near-interfacial H_i defect in the a-SiO2/single-layer MoS2 heterostructure, 0.4 Å into the monolayer MoS2 from interface 2, bonded to 1 O at charge +1, bonded to 1 S at charge -1; HSE06+D3(BJ) (remark: one site in one model; this method missed its lab check); Fermi contact coupling of 95Mo at the atom carrying the most spin, charge state 0 43.3 MHz
Hf replacing Mo near the interface of amorphous HfO2 on a single MoS2 layer, 3.0 Å into the monolayer MoS2 from interface 2, at a site bonded to 6 S; HSE06+D3(BJ) (remark: one site in one model; this method missed its lab check); Fermi contact coupling of 95Mo at the atom carrying the most spin, charge state -1 17.2 MHz